Simulation summary

We ran r2SCAN+rVV10//rev-vdW-DF2 on the reaction Pt(MeCp)(CH3)3(g) + 2 SiH3Cl(g) → PtSi(s) + cyclo[C(CH2)CHCHCHCH](g) + SiCl2(g) + 3/2 C2H4(g) + 5 H2(g) (remark: this method missed its lab check, putting depositions too far uphill) and found that its electronic energy change of the reaction, ΔE is 2.09 eV, its reaction free energy at 200 °C with each gas at 1 bar is -1.77 eV, its reaction free energy at 300 °C with each gas at 1 bar is -2.44 eV and its reaction free energy at 400 °C with each gas at 1 bar is -3.12 eV. When the reaction Rh(C2H4)2(acac)(g) + 19/2 O3(g) → Rh(s) + 2 C2H4(g) + 3 CO2(g) + 2 CO(g) + 19/2 O2(g) + 7/2 H2O(g) (acac: acetylacetonate) is calculated with RPBE//rev-vdW-DF2 (remark: this method missed its lab check, putting depositions too far uphill), the electronic energy change of the reaction, ΔE is -31.42 eV, the reaction free energy at 200 °C with each gas at 1 bar is -38.30 eV, the reaction free energy at 300 °C with each gas at 1 bar is -39.71 eV and the reaction free energy at 400 °C with each gas at 1 bar is -41.09 eV. When the reaction 9 Cu(P(CH3)3)Cp(g) + 13 Al(CH3)3(g) → Cu9Al4(s) + 9 AlCp(g) + 9 P(CH3)3(g) + 39 CH3(g) is calculated with r2SCAN+rVV10//rev-vdW-DF2 (remark: this method missed its lab check, putting depositions too far uphill), the electronic energy change of the reaction, ΔE is 66.16 eV, the reaction free energy at 200 °C with each gas at 1 bar is 40.51 eV, the reaction free energy at 300 °C with each gas at 1 bar is 35.99 eV and the reaction free energy at 400 °C with each gas at 1 bar is 31.56 eV. When the reaction Ru(C6H6)(tmm)(g) + 8 O3(g) → Ru(s) + C6H6(g) + 4 CO2(g) + 3 H2(g) + 8 O2(g) (tmm: trimethylenemethane) is calculated with RPBE//rev-vdW-DF2 (remark: this method missed its lab check, putting depositions too far uphill), the electronic energy change of the reaction, ΔE is -29.05 eV, the reaction free energy at 200 °C with each gas at 1 bar is -33.93 eV, the reaction free energy at 300 °C with each gas at 1 bar is -34.87 eV and the reaction free energy at 400 °C with each gas at 1 bar is -35.80 eV. We ran RPBE//rev-vdW-DF2 on the reaction MoO2(acac)2(g) + 1/6 O3(g) → Mo(s) + 7/2 CH3CHO(g) + 3 CO(g) (acac: acetylacetonate) (remark: this method missed its lab check, putting depositions too far uphill) and found that its electronic energy change of the reaction, ΔE is 3.93 eV, its reaction free energy at 200 °C with each gas at 1 bar is -0.78 eV, its reaction free energy at 300 °C with each gas at 1 bar is -1.67 eV and its reaction free energy at 400 °C with each gas at 1 bar is -2.54 eV. We ran RPBE//rev-vdW-DF2 on the reaction Ir(acac)3(g) + 9 NH3(g) → Ir(s) + 9 HCN(g) + 6 CO(g) + 39/2 H2(g) (acac: acetylacetonate) (remark: this method missed its lab check, putting depositions too far uphill) and found that its electronic energy change of the reaction, ΔE is 24.90 eV, its reaction free energy at 200 °C with each gas at 1 bar is 3.79 eV, its reaction free energy at 300 °C with each gas at 1 bar is 0.41 eV and its reaction free energy at 400 °C with each gas at 1 bar is -3.01 eV. When the reaction 31 Mo(s) + Mo(PhEt)2(g) → 16 Mo2C(s) + 10 H2(g) (PhEt: ethylbenzene) is calculated with r2SCAN+rVV10//rev-vdW-DF2 (remark: this method missed its lab check, putting depositions too far uphill), the electronic energy change of the reaction, ΔE is -7.02 eV, the reaction free energy at 200 °C with each gas at 1 bar is -14.62 eV, the reaction free energy at 300 °C with each gas at 1 bar is -15.66 eV and the reaction free energy at 400 °C with each gas at 1 bar is -16.75 eV. We ran r2SCAN+rVV10//rev-vdW-DF2 on the reaction Co(CO)3(NO)(g) + 9/4 SiH3Cl(g) → CoSi2(s) + 1/4 SiCl2(g) + 3 CO(g) + 7/4 HCl(g) + NH3(g) + H2O(g) (remark: this method missed its lab check, putting depositions too far uphill) and found that its electronic energy change of the reaction, ΔE is -0.67 eV, its reaction free energy at 200 °C with each gas at 1 bar is -2.75 eV, its reaction free energy at 300 °C with each gas at 1 bar is -3.22 eV and its reaction free energy at 400 °C with each gas at 1 bar is -3.69 eV. We ran rev-vdW-DF2 on the reaction 3 MoBr4(g) + 7/2 SiH2I2(g) → Mo3Si(s) + 5/2 SiBr2(g) + 7 HBr(g) + 7 I(g) (remark: this method missed its lab check, putting depositions too far uphill) and found that its electronic energy change of the reaction, ΔE is 13.03 eV, its reaction free energy at 200 °C with each gas at 1 bar is 7.55 eV, its reaction free energy at 300 °C with each gas at 1 bar is 6.45 eV and its reaction free energy at 400 °C with each gas at 1 bar is 5.37 eV. We ran RPBE//rev-vdW-DF2 on the reaction MoH2Cp2(g) + 3 SiH2I2(g) → MoSi2(s) + SiI2(g) + 5 C2H2(g) + 4 H2(g) + 4 I(g) (remark: this method missed its lab check, putting depositions too far uphill) and found that its electronic energy change of the reaction, ΔE is 15.95 eV, its reaction free energy at 200 °C with each gas at 1 bar is 9.00 eV, its reaction free energy at 300 °C with each gas at 1 bar is 7.67 eV and its reaction free energy at 400 °C with each gas at 1 bar is 6.33 eV. When the reaction Co(EtCp)2(g) + Al(CH3)3(g) → CoAl(s) + 31/14 cyclo[C(CHCH3)CHCHCHCH](g) + 23/14 H2(g) + 3/2 CH4(g) is calculated with optB88-vdW//rev-vdW-DF2 (remark: this method missed its lab check, putting depositions too far uphill), the electronic energy change of the reaction, ΔE is 0.65 eV, the reaction free energy at 200 °C with each gas at 1 bar is -1.58 eV, the reaction free energy at 300 °C with each gas at 1 bar is -1.97 eV and the reaction free energy at 400 °C with each gas at 1 bar is -2.36 eV. We ran rev-vdW-DF2 on the reaction 6 Al(CH3)3(g) + 1/2 [ScBr3]2(g) → Al3Sc(s) + 3 AlBr(g) + 18 CH3(g) (remark: this method missed its lab check, putting depositions too far uphill) and found that its electronic energy change of the reaction, ΔE is 36.78 eV, its reaction free energy at 200 °C with each gas at 1 bar is 25.95 eV, its reaction free energy at 300 °C with each gas at 1 bar is 24.03 eV and its reaction free energy at 400 °C with each gas at 1 bar is 22.14 eV. When the reaction Rh(acac)(CO)2(g) + AlI3(g) + 1/2 H2(g) → RhAl(s) + CH3CCC(CH3)O(g) + 2 CO(g) + 3/2 I2(g) + H2O(g) (acac: acetylacetonate) is calculated with RPBE//rev-vdW-DF2 (remark: this method missed its lab check, putting depositions too far uphill), the electronic energy change of the reaction, ΔE is 3.58 eV, the reaction free energy at 200 °C with each gas at 1 bar is 1.24 eV, the reaction free energy at 300 °C with each gas at 1 bar is 0.78 eV and the reaction free energy at 400 °C with each gas at 1 bar is 0.33 eV. We ran optB88-vdW//rev-vdW-DF2 on the reaction 2 Ni(acac)2(g) + SiHCl3(g) + 15 H2(g) → Ni2Si(s) + 10 C2H4(g) + 3 HCl(g) + 8 H2O(g) (acac: acetylacetonate) (remark: this method missed its lab check, putting depositions too far uphill) and found that its electronic energy change of the reaction, ΔE is 2.49 eV, its reaction free energy at 200 °C with each gas at 1 bar is -0.02 eV, its reaction free energy at 300 °C with each gas at 1 bar is -0.88 eV and its reaction free energy at 400 °C with each gas at 1 bar is -1.68 eV. We ran rev-vdW-DF2 on the reaction 2 Ru(C6H6)(chd)(g) + 9 SiH2Cl2(g) → Ru2Si3(s) + 4 C6H6(g) + 6 SiHCl3(g) + 8 H2(g) (chd: 1,3-cyclohexadiene) (remark: this method missed its lab check, putting depositions too far uphill) and found that its electronic energy change of the reaction, ΔE is -5.88 eV, its reaction free energy at 200 °C with each gas at 1 bar is -10.15 eV, its reaction free energy at 300 °C with each gas at 1 bar is -10.90 eV and its reaction free energy at 400 °C with each gas at 1 bar is -11.66 eV. We ran RPBE//rev-vdW-DF2 on the reaction Ta(N(CH3)2)5(g) + 4 SiH3Cl(g) → TaSi2(s) + 2 SiH2Cl2(g) + 5 CH3NCH2(g) + 13/2 H2(g) (remark: this method missed its lab check, putting depositions too far uphill) and found that its electronic energy change of the reaction, ΔE is 3.69 eV, its reaction free energy at 200 °C with each gas at 1 bar is -2.91 eV, its reaction free energy at 300 °C with each gas at 1 bar is -4.08 eV and its reaction free energy at 400 °C with each gas at 1 bar is -5.26 eV.